- dehydrated amorphous SiO₂ surface exposing strained silicon atoms and bearing 1.4 free OH groups per square nanometer, Ga atom (in C2H6Ga; bonded to 2 C, and to O of the surface) of reacted GaMe3 (split into C2H6Ga (on O) and CH3 (on Si)), surface coverage 0.69 nm⁻²: PBEsol ΔSCF on r²SCAN+rVV10 geometries (remark: not checked against measurements; one small patch, and a learned potential made the glass; the surface is metastable, as it has a lower form; other products may be lower) Ga 2p3/2 binding energy shift relative to Ga bonded to 3 C in gas-phase trimethylgallium 0.43 eV
- pristine GaN (101̄0) facet, surface Ga atom (bonded to 3 N, and to O of the adsorbate; level with the adsorbate-free surface's top heavy atom; Ga-N 1.85 to 1.96 Å, Ga-adsorbate O 1.90 Å) beside reacted acetylacetone (enol) (split into C5H7O2 (on Ga) and H (on N)), surface coverage 1.01 nm⁻²: HSE06 ΔSCF on r²SCAN+rVV10 geometries (remark: its lab check passed, but had no case like this; other products may be lower) Ga 2p3/2 binding energy shift relative to the substrate peak 0.19 eV
- amorphous InGaZnO₄ with 6.9 OH groups/nm², surface Ga atom (bonded to 3 O, and to N of the adsorbate; 1.2 Å below the adsorbate-free surface's top heavy atom) beside the adsorbed product of the step O-Zr(NEtMe)3* + H2O → O-Zr(NEtMe)2(OH)* + HNEtMe (earlier: Zr(NEtMe)4 binds at O-H and loses NEtMe as HNEtMe), surface coverage 0.86 nm⁻²: PBEsol ΔSCF on r²SCAN+rVV10 geometries (remark: its lab check passed, but had no case like this; one small patch, and a learned potential made the glass; the surface is metastable, as it has a lower form; the product may have lower forms) Ga 2p3/2 binding energy shift relative to the substrate peak 0.36 eV
- bare GaAs(110), surface Ga atom (bonded to 3 As, and to N of the adsorbate; 0.1 Å below the adsorbate-free surface's top heavy atom) beside the adsorbed product of the step SiMe3(NMe2) → SiMe3* + NMe2*, coverage 0.74 per nm²: HSE06 ΔSCF on r²SCAN+rVV10 geometries (remark: its lab check passed, but had no case like this; the product may have lower forms) Ga 2p3/2 binding energy shift relative to the substrate peak -0.33 eV
- clean (110) surface of tungsten, Ga atom (in CH3Ga; bonded to C, and to 4 W of the surface) of reacted GaMe3 (split into CH3Ga (on W) and 2 × CH3 (on W)), surface coverage 0.88 nm⁻²: PBEsol ΔSCF on r²SCAN+rVV10 geometries (remark: not checked against measurements; other products may be lower) core-level Ga 2p3/2 binding-energy shift (relative to Ga bonded to 3 C in gaseous GaMe3, after adding the adsorbate-free surface's work function) -2.34 eV
- clean (0001) surface of ruthenium, Ga atom (in C2H6Ga; bonded to 2 C, and to 3 Ru of the surface) of the adsorbed product of the step GaMe3 → GaMe2* + Me*, surface coverage 0.99 nm⁻²: PBEsol ΔSCF on r²SCAN+rVV10 geometries (remark: not checked against measurements; the product may have lower forms) core-level Ga 2p3/2 binding-energy shift (relative to Ga bonded to 3 C in gaseous GaMe3, after adding the adsorbate-free surface's work function) -1.89 eV
- (111) face of TiN with a full O adlayer, one-third H-capped, occupying the positions of the missing next N layer, Ga atom (bonded to 3 C, and to O of the surface) of intact adsorbed GaEt3, surface coverage 1.08 nm⁻²: r²SCAN ΔSCF on r²SCAN+rVV10 geometries (remark: not checked against measurements; an idealized termination; the hole is probably overscreened in this small cell) core-level Ga 2p3/2 binding-energy shift (relative to Ga bonded to 3 C in gaseous GaEt3, after adding the adsorbate-free surface's work function) -2.63 eV, final-state (screening) part of the Ga 2p3/2 shift (relative to Ga bonded to 3 C in gaseous GaEt3, after adding the adsorbate-free surface's work function) -1.51 eV
- bare β-Ga2O3(010), surface Ga atom (bonded to 3 O, and to S of the adsorbate; level with the adsorbate-free surface's top heavy atom; one of 2 alike) beside reacted EtSH (split into C2H5S (on Ga) and H (on O)), coverage 0.73 per nm²: HSE06 ΔSCF on r²SCAN+rVV10 geometries (remark: its lab check passed, but had no case like this; the surface is metastable, as it has a lower form; other products may be lower) Ga 2p3/2 binding energy shift relative to the substrate peak -0.19 eV
- hydroxylated α-Al₂O₃ (0001) facet with bridge-bonded OH at a surface concentration of 15.3/nm², Ga atom (bonded to 3 C, and to O of the surface) of intact adsorbed GaEt3, surface coverage 0.73 nm⁻²: HSE06 ΔSCF on r²SCAN+rVV10 geometries (remark: not checked against measurements) core-level Ga 2p3/2 binding-energy shift (relative to Ga bonded to 3 C in gaseous GaEt3) -2.09 eV
- gaseous tris(dimethylamido)gallium (Ga(NMe2)3), Ga atom (bonded to 3 N), isolated molecule: HSE06 ΔSCF on r²SCAN+rVV10 geometries (remark: its lab check passed, but lacked some of these elements) Ga 2p3/2 binding energy shift relative to Ga bonded to 3 C in gas-phase trimethylgallium -0.45 eV
- bare Mo(110), Ga atom (bonded to 3 C, and to 3 Mo of the surface) of intact adsorbed GaMe3, coverage 0.89 per nm²: r²SCAN ΔSCF on r²SCAN+rVV10 geometries (remark: not checked against measurements; at best metastable, as a reacted form is lower) core-level Ga 2p3/2 binding-energy shift (relative to Ga bonded to 3 C in gaseous GaMe3, after adding the adsorbate-free surface's work function) -2.36 eV, initial-state part of the Ga 2p3/2 shift (relative to Ga bonded to 3 C in gaseous GaMe3, after adding the adsorbate-free surface's work function) 0.77 eV, final-state (screening) part of the Ga 2p3/2 shift (relative to Ga bonded to 3 C in gaseous GaMe3, after adding the adsorbate-free surface's work function) -3.13 eV
- clean (0001) surface of cobalt, Ga atom (in CH3Ga; bonded to C, and to 3 Co of the surface) of reacted GaMe3 (split into CH3Ga (on Co) and 2 × CH3 (on Co)), surface coverage 1.19 nm⁻²: r²SCAN ΔSCF on r²SCAN+rVV10 geometries (remark: not checked against measurements; other products may be lower) core-level Ga 2p3/2 binding-energy shift (relative to Ga bonded to 3 C in gaseous GaMe3, after adding the adsorbate-free surface's work function) -1.77 eV, initial-state part of the Ga 2p3/2 shift (relative to Ga bonded to 3 C in gaseous GaMe3, after adding the adsorbate-free surface's work function) 1.63 eV, final-state (screening) part of the Ga 2p3/2 shift (relative to Ga bonded to 3 C in gaseous GaMe3, after adding the adsorbate-free surface's work function) -3.40 eV
- hydroxylated wurtzite ZnO(0001), with 5.6 bridging OH per nm², Ga atom (in C2H6GaO; bonded to O and C, and to 2 O of the surface) of the adsorbed product of the step O-GaEt2* + H2O → O-GaEt(OH)* + C2H6 (earlier: GaEt3 binds at O-H and loses Et as C2H6), coverage 0.92 per nm²: r²SCAN ΔSCF on r²SCAN+rVV10 geometries (remark: not checked against measurements; the slab has an unscreened polarization field; the product may have lower forms) core-level Ga 2p3/2 binding-energy shift (relative to Ga bonded to 3 C in gaseous GaEt3) -2.59 eV, initial-state part of the Ga 2p3/2 shift (relative to Ga bonded to 3 C in gaseous GaEt3) -1.86 eV, final-state (screening) part of the Ga 2p3/2 shift (relative to Ga bonded to 3 C in gaseous GaEt3) -0.73 eV
- clean C54-TiSi₂(001), Ga atom (bonded to 3 C, and to Si and Ti of the surface) of intact adsorbed GaEt3, surface coverage 0.64 nm⁻²: RPBE ΔSCF on r²SCAN+rVV10 geometries (remark: not checked against measurements; the thin slab distorts; the surface is metastable, as it has a lower form; at best metastable, as a reacted form is lower) core-level Ga 2p3/2 binding-energy shift (relative to Ga bonded to 3 C in gaseous GaEt3, after adding the adsorbate-free surface's work function) -2.85 eV
- pristine RuAl (110) facet, Ga atom (in C2H5Ga; bonded to C, and to 2 Ru and 2 Al of the surface) of reacted GaEt3 (split into C2H5Ga (on Al and Ru) and 2 × C2H5 (on Ru)), surface coverage 1.00 nm⁻²: PBEsol ΔSCF on r²SCAN+rVV10 geometries (remark: not checked against measurements; other products may be lower) core-level Ga 2p3/2 binding-energy shift (relative to Ga bonded to 3 C in gaseous GaEt3, after adding the adsorbate-free surface's work function) -1.88 eV
- clean monoclinic HfO₂(1̄11) slab, Ga atom (bonded to 3 C, and to O of the surface) of intact adsorbed GaMe3, surface coverage 0.76 nm⁻²: r²SCAN ΔSCF on r²SCAN+rVV10 geometries (remark: not checked against measurements) Ga 2p3/2 binding energy shift relative to Ga bonded to 3 C in gas-phase trimethylgallium -1.81 eV, initial-state part of the Ga 2p3/2 shift (relative to Ga bonded to 3 C in gaseous GaMe3) -0.56 eV, final-state (screening) part of the Ga 2p3/2 shift (relative to Ga bonded to 3 C in gaseous GaMe3) -1.25 eV